compound & case & theory & remark & electron barrier (interface that the polarization points away from) [eV] & electron barrier (interface that the polarization points toward) [eV] & hole barrier (interface that the polarization points away from) [eV] & hole barrier (interface that the polarization points toward) [eV] \\
\hline
a shorted capacitor of polar (Pca21) Hf0.5Zr0.5O2 (001) between Ta-ended TaN(111) electrodes & 8 cation planes thick, ordered alloy, rock-salt TaN strained to fit the film, abrupt single-domain model, polarization counted from cubic fluorite, with 1/2 O added for each outermost cation at its top interface, polarized away from the top interface & r2SCAN+rVV10 & the same calculation in HSE06 missed its lab check; an electrode reconstructed & 0.71 & 1.79 & 3.92 & 2.84 \\